TiPdGe in P31m, Pd_Ge^{0} (next to 6 Pd and 3 Ti), 27-atom host supercell, chemical potentials taken from the elemental phases by PET-MAD-S 1.6 (machine-learned potential) -> formation energy E_f 0.89 eV
WMoSe2Te2 in P3m1, neutral Se-on-Te antisite (next to 3 Mo), 24-atom cell, from the pure elements by SCAN (remark: doubtful: it includes the strain energy of another functional's geometry) -> formation energy E_f -0.67 eV